{"formula": "TiGa4O8", "sg": "C2/m, no. 12", "case": "at 600 K", "xc": "DFT-r2SCAN", "a-axis lattice thermal conductivity of a single 100 nm grain [W m⁻¹ K⁻¹]": 2.2, "intragranular κ_lat along the b axis (grain size 100 nm) [W m⁻¹ K⁻¹]": 6.7, "intragrain lattice thermal conductivity along c for a grain size of 100 nm [W m⁻¹ K⁻¹]": 2.8}
{"formula": "Mn2BaO4", "sg": "P21/m, no. 11", "xc": "r2SCAN+U", "remark": "without LO-TO splitting", "top zone-centre optical mode [cm⁻¹]": 635}
{"formula": "Ag2GeS3", "sg": "Cmc21, no. 36", "xc": "DFT-r2SCAN", "electron-phonon contribution to the band gap temperature coefficient at 300 K (fixed lattice) [meV/K]": -0.06, "constant-volume zero-point band-gap renormalisation [meV]": -81, "phonon-induced band gap shift at 300 K (fixed lattice, including zero-point motion) [meV]": -69}
{"formula": "BaSrAuN", "sg": "Cmcm", "xc": "HSE06 + SOC", "n_i(300 K) [cm⁻³]": 9.9e+17, "n_i(600 K) [cm⁻³]": 1.2e+19, "n_i(900 K) [cm⁻³]": 3.5e+19}
{"formula": "ordered MgSe0.75S0.25", "sg": "Pmn21, no. 31", "xc": "r2SCAN and r2SCAN+rVV10", "refractive index n_a (E ∥ a)": 2.024, "n (E ∥ b)": 2.023, "n_c": 2.048}
{"formula": "BiBa4SbO", "sg": "I4mm, no. 107", "xc": "r2SCAN + SOC", "remark": "The undoped crystal's own electrons and holes change the coefficient by 10 μV/K or more up to 10¹⁹ per cm³ at 900 K, and the second set's often at heavier doping and lower temperature too. Those values hang on the gap, and on giving electrons and holes the same relaxation time. r2SCAN usually makes a gap too narrow. HSE06 gives these bands a gap of 0.70 eV", "intrinsic a-axis conductivity normalised by the relaxation time τ at 300 K [×10¹⁸ per Ω m s]": 3.6e-05, "intrinsic a-axis conductivity normalised by the relaxation time τ at 600 K [×10¹⁸ per Ω m s]": 0.019, "intrinsic a-axis conductivity normalised by the relaxation time τ at 900 K [×10¹⁸ per Ω m s]": 0.20, "undoped electrical conductivity over relaxation time along the c axis at 300 K [×10¹⁸ per Ω m s]": 5.2e-06, "undoped electrical conductivity over relaxation time along the c axis at 600 K [×10¹⁸ per Ω m s]": 0.0028, "undoped electrical conductivity over relaxation time along the c axis at 900 K [×10¹⁸ per Ω m s]": 0.028}
{"formula": "Ba4HfTi3O12", "sg": "I4mm", "case": "holes", "xc": "r2SCAN + SOC", "thermoelectric power at 600 K and a carrier density of 1e+18 cm⁻³ [uV/K]": 735, "thermoelectric power at 600 K and a carrier density of 1e+19 cm⁻³ [uV/K]": 537, "thermoelectric power at 600 K and a carrier density of 1e+20 cm⁻³ [uV/K]": 341, "thermoelectric power at 600 K and a carrier density of 1e+21 cm⁻³ [uV/K]": 160}
{"formula": "Ni2SrP2", "sg": "I4/mmm, no. 139", "xc": "DFT-r2SCAN", "average linear thermal expansion coefficient at 300 K [ppm/°C]": 13.2, "fully quasi-harmonic thermal expansion coefficient at 300 K [ppm/°C]": 14.3, "thermodynamic Gruneisen parameter (300 K)": 1.31, "thermal pressure coefficient γ_V at 300 K [MPa/K]": 3.0, "ΔV_ZP/V_static [% of volume]": 0.51, "volume V at T = 300 K [Å³/atom]": 17.01}
{"formula": "alpha-Al3Dy", "xc": "DFT-r2SCAN", "a-axis plasma energy [eV]": 4.3, "plasma frequency ω_p along c [eV]": 4.9}
{"formula": "Gd2TiO5", "sg": "Pnma", "xc": "DFT-PBEsol", "ε_s": 17.0}
{"formula": "K2HAsO4·6H2O", "sg": "Cc", "xc": "DFT-r2SCAN", "effective e_33 along the optimum direction [C/m²]": 0.20, "absolute value of the hydrostatic piezoelectric charge coefficient [pC/N]": 2.7, "largest thin-film piezoelectric coefficient e_31,f [C/m²]": 0.20, "largest energy harvesting figure of merit e_31,f²/ε [GPa]": 0.8}
{"formula": "MnNiMg14O16", "sg": "P4/mmm, no. 123", "case": "at 600 K", "xc": "r2SCAN+U", "a-axis phonon thermal conductivity κ_ph [W m⁻¹ K⁻¹]": 13, "lattice thermal conductivity κ_l in the b direction [W m⁻¹ K⁻¹]": 13, "lattice thermal conductivity along the c axis [W m⁻¹ K⁻¹]": 13}
{"formula": "BiCuOTe", "sg": "P4/nmm", "xc": "HSE06 + SOC", "intrinsic Seebeck coefficient at 300 K with DOS scattering [uV/K]": 27, "intrinsic Seebeck coefficient at 600 K with DOS scattering [uV/K]": -120, "intrinsic Seebeck coefficient at 900 K with DOS scattering [uV/K]": -105}
{"formula": "BaSiP2O8", "sg": "C2/m, no. 12", "case": "at 600 K", "xc": "DFT-r2SCAN", "lattice thermal conductivity [W m⁻¹ K⁻¹]": 2.9, "isotopically pure lattice thermal conductivity [W m⁻¹ K⁻¹]": 2.9, "lattice thermal conductivity of a polycrystal with 100 nm grains [W m⁻¹ K⁻¹]": 2.7, "lattice heat diffusivity [mm²/s]": 1.0, "C_V per unit volume [MJ/(m³ K)]": 2.81, "specific-heat-weighted anharmonic phonon linewidth in percent of frequency": 3.8}
{"formula": "ordered Ga0.75Al0.25P", "sg": "I-42m, no. 121", "case": "p-type carriers", "xc": "HSE06 + SOC", "maximum PF/τ at 300 K [×10¹⁰ W/(m K² s)]": 16, "maximum PF/τ at 600 K [×10¹⁰ W/(m K² s)]": 46, "maximum PF/τ at 900 K [×10¹⁰ W/(m K² s)]": 81}
{"formula": "lanarkite-type Pb2O5Se", "case": "p-type carriers", "xc": "r2SCAN + SOC", "maximum PF/τ at 300 K [×10¹⁰ W/(m K² s)]": 8.9, "maximum PF/τ at 600 K [×10¹⁰ W/(m K² s)]": 20, "maximum PF/τ at 900 K [×10¹⁰ W/(m K² s)]": 27}
{"formula": "RuGd3O7", "sg": "Cmc21, no. 36", "case": "at 300 K", "xc": "DFT-r2SCAN", "cubic-to-harmonic force ratio in percent at classical thermal displacements": 15, "Γ_4ph as a percentage of Γ_total for heat-carrying phonons": 19, "coherence contribution to lattice thermal conductivity in percent": 25}
{"formula": "ordered Ba3As0.5P1.5", "sg": "R3, no. 146", "case": "at 600 K", "xc": "r2SCAN+rVV10", "a-axis lattice thermal conductivity of a single 100 nm grain [W m⁻¹ K⁻¹]": 0.53, "intragranular κ_lat along the b axis (grain size 100 nm) [W m⁻¹ K⁻¹]": 0.53, "intragrain lattice thermal conductivity along c for a grain size of 100 nm [W m⁻¹ K⁻¹]": 0.57}
{"formula": "Li2MgSi", "sg": "P-43m", "case": "at 300 K", "xc": "DFT-r2SCAN", "50% thermal conductivity accumulation frequency [cm⁻¹]": 84, "90% thermal conductivity accumulation frequency [cm⁻¹]": 213}
{"formula": "Cs2CuNbSe4", "sg": "Fddd", "xc": "r2SCAN+rVV10", "mean onsite force constant of the cesium atoms [N/m]": 27, "mean onsite force constant of the copper atoms [N/m]": 78, "mean onsite force constant of the niobium atoms [N/m]": 359, "mean onsite force constant of the selenium atoms [N/m]": 119}
{"formula": "Sn2SeS", "sg": "P21/m", "xc": "r2SCAN+rVV10", "mean onsite force constant of the tin atoms [N/m]": 78, "mean onsite force constant of the selenium atoms [N/m]": 84, "mean onsite force constant of the sulfur atoms [N/m]": 82}
{"formula": "Zn2MgF6", "sg": "P42/mnm, no. 136", "case": "mobile electrons", "xc": "r2SCAN + SOC", "thermoelectric power at 300 K and a carrier density of 1e+18 cm⁻³ [uV/K]": -403, "thermoelectric power at 300 K and a carrier density of 1e+19 cm⁻³ [uV/K]": -213, "thermoelectric power at 300 K and a carrier density of 1e+20 cm⁻³ [uV/K]": -68}
{"formula": "SnCu2Se2S", "sg": "Cmc21, no. 36", "xc": "DFT-r2SCAN", "heat of formation [eV atom⁻¹]": -0.35}
{"formula": "tetragonal scheelite BVO", "case": "p-type carriers", "xc": "r2SCAN + SOC", "thermoelectric power at 900 K and a carrier density of 1e+18 cm⁻³ [uV/K]": 794, "thermoelectric power at 900 K and a carrier density of 1e+19 cm⁻³ [uV/K]": 595, "thermoelectric power at 900 K and a carrier density of 1e+20 cm⁻³ [uV/K]": 397, "thermoelectric power at 900 K and a carrier density of 1e+21 cm⁻³ [uV/K]": 198}